InGaZnO4 (amorphous, quench rate = 3 K/ps), H atom (of a hydroxyl; nearest O at 0.983 and 1.77 Å; its O has Zn at 1.96 Å (which has 4 O), In at 2.17 Å (6 O)) at interstitial H (charge +1; as a hydroxyl; nearest metals Zn at 2.3 Å, Ga at 2.4 Å, In at 2.5 Å, In at 2.8 Å and Zn at 3.0 Å) by LAK on r²SCAN geometries (remark: such values missed their lab check, which had only other elements; a learned potential made the glass; includes a lasting rearrangement of the glass) → ²H quadrupole coupling constant C_Q 0.232 MHz, quadrupole asymmetry parameter η 0.07